First-principles data

gaseous Ti(N(CH3)2)3(OOH) by ωB97X-D3(BJ) => dipole moment μ 2.09 D
gaseous Ga((CH3)3CNH)(CH3)2 by ωB97X-D3(BJ) => dipole moment μ 0.28 D
gaseous SiF4(thf), thf: tetrahydrofuran by PBE0-D3(BJ) => electric dipole moment 5.79 D
gaseous Zn(CH3N(CH3)NH)Cl by ωB97X-D3(BJ) => dipole moment μ 2.17 D
gaseous CoH(cod), name: (1,5-cyclooctadiene)hydridocobalt by ωB97M-V without VV10//ωB97X-D3(BJ) (remark: a ground state's spin is unsure) => μ 4.65 D
gaseous BBr2F by ωB97X-D3(BJ) => dipole moment μ 0.29 D
gaseous RhH(hfac)Cl(CO)2, hfac: hexafluoroacetylacetonate by ωB97X-D3(BJ) => dipole moment μ 4.83 D
gaseous Al(C2H5)2(NH2) by ωB97X-D3(BJ) => dipole moment μ 0.38 D
gaseous Nb(N(CH3)2)4Cl by ωB97X-D3(BJ) => dipole moment μ 4.09 D
gaseous Rh(chd)I, chd: 1,3-cyclohexadiene by ωB97X-D3(BJ) => dipole moment μ 5.91 D
gaseous Sc(Me-amd)Cp2, Me-amd: N,N'-dimethylacetamidinate by ωB97X-D3(BJ) => dipole moment μ 2.59 D
gaseous Mg(EtCp)(NH2), name: amido(ethylcyclopentadienyl)magnesium by ωB97M-V without VV10//ωB97X-D3(BJ) => μ 0.78 D
gaseous MoCl3F2 by ωB97X-D3(BJ) => dipole moment μ 0.21 D
gaseous GaC15H34NO, the monomer of Ga2(C7H16NO)2(tBu)4 (C7H16NO has SMILES CC(C)(C)NCCC[O-]), from the crystal with space group C2/c, 4 formula units per primitive cell, an ordered model of a disordered crystal by rev-vdW-DF2 => dipole moment μ 5.50 D
gaseous Hf(NMe2)3(O2CH), name: tris(dimethylamido)(formato)hafnium by ωB97M-V without VV10//ωB97X-D3(BJ) => μ 0.50 D
gaseous Hf(OSiH2OSiH2OSiH2CH3)(CH3O)(MeCp)2 by ωB97X-D3(BJ) => dipole moment μ 2.87 D
gaseous TaC9H27N4Si, the monomer of Ta2(C3H9NSi)2(NMe2)6 (C3H9NSi has SMILES C[Si](C)(C)[N-2]), from the crystal with space group P-1, 6 formula units per primitive cell by rev-vdW-DF2 => dipole moment μ 2.66 D
gaseous Pt(N(CH3)2)(CH3)(CO)2 by ωB97X-D3(BJ) => dipole moment μ 1.31 D
gaseous Hg(C12H28NP2Se2)2 (C12H28NP2Se2 has SMILES CC(C)P(=[Se])(N=P([Se-])(C(C)C)C(C)C)C(C)C), from the crystal with space group P-1, 2 formula units per primitive cell by rev-vdW-DF2 => dipole moment μ 0.00 D, d_avg(Hg–Se) 2.694 angstrom
gaseous Ta(CH3N(CH3)NH)Br4 by ωB97X-D3(BJ) => dipole moment μ 7.28 D
gaseous Sn(OH)3Cl by ωB97X-D3(BJ) => dipole moment μ 1.33 D
gaseous Ta(CH3)2F3 by ωB97X-D3(BJ) => dipole moment μ 1.72 D
gaseous Ag3(C5BrF6N2)3 (C5BrF6N2 has SMILES FC(F)(F)c1n[n-]c(C(F)(F)F)c1Br), from the crystal with space group Pbca, 8 formula units per primitive cell by rev-vdW-DF2 => dipole moment μ 0.03 D, d_avg(Ag–N) 2.079 angstrom
gaseous In2(CH2SiMe3)4(dmae)2 (CH2SiMe3 has SMILES C[Si](C)(C)[CH2-]), from the crystal with space group C2/c, 2 formula units per primitive cell by rev-vdW-DF2 => dipole moment μ 1.43 D, d_avg(In–O) 2.232 angstrom, d_avg(In–C) 2.190 angstrom, d_avg(In–N) 2.630 angstrom
gaseous MoH(OSiF(OSiH3)2)(CO)5 by ωB97X-D3(BJ) => dipole moment μ 2.59 D
gaseous RuOF2I2 by ωB97X-D3(BJ) => dipole moment μ 3.02 D
gaseous W(C5H8N2)(CO)5 (C5H8N2 has SMILES Cn1[c-][n+](C)cc1), from the crystal with space group Cc, 4 formula units per primitive cell, hypothetical packing copied from the Cr analogue by rev-vdW-DF2 => dipole moment μ 8.54 D, harmonic wavenumber of the lowest-frequency vibrational mode 24 cm-1, d_avg(W–C) 2.072 angstrom
gaseous Fe(C16H28P)2 (C16H28P has SMILES CCCc1[p-]c(CCC)c(CCC)c1CCC), from the crystal with space group P21/c, 4 formula units per primitive cell, an ordered model of a disordered crystal by rev-vdW-DF2 => dipole moment μ 0.17 D, d_avg(Fe–P) 2.293 angstrom, d_avg(Fe–C) 2.068 angstrom
gaseous TiCl2F2 by ωB97X-D3(BJ) => dipole moment μ 0.16 D
gaseous GeHI3 by ωB97X-D3(BJ) => dipole moment μ 0.67 D
gaseous TaH3CpI by ωB97X-D3(BJ) => dipole moment μ 3.82 D
gaseous SiI2(OCH3)2 by ωB97X-D3(BJ) => dipole moment μ 0.13 D